Calculated properties

crystal, space group, functional, remark, highest-frequency Γ mode without LO–TO splitting [cm^-1]
IrCu, Cmmm, MACE-MPA-0 (machine-learned potential), without LO-TO splitting, 211